PBEsol on HSE06 geometries gives an O–Zr defect pair (O_i–Zr_Hf) in ferroelectric orthorhombic HfO2 (charge +1, spin 1/2, about C1 symmetry, nucleus: O with 1 O at 1.31 Å, 1 Hf at 2.14 Å and 1 Zr at 2.20 Å, part of the defect and with the most spin) (remark: this charge is never the stable one; the electron may be partly the host's own; the sign means little, as η is near 1) a quadrupole coupling eQVzz/h of ¹⁷O of -13.0 MHz.